DFT results

Calculations on TiO₂ with a rutile-type crystal structure ((111) film at +1% biaxial strain, space group C2/c, the ideal rutile cell's axes a ≤ b) with r2SCAN+rVV10 (remark: this method missed its lab check; its symmetry isn't settled; r2SCAN+rVV10 missed a lab check of how strain shifts anatase's soft mode; undoped rutile TiO2 comes out much too soft) yield a soft-mode frequency along a of 82 cm-1, a soft-mode frequency along b of 82 cm-1, a soft-mode frequency along c of 82 cm-1, a soft-mode share of the ionic permittivity along a of 0.35, a soft-mode share of the ionic permittivity along b of 0.35 and a soft-mode share of the ionic permittivity along c of 0.76.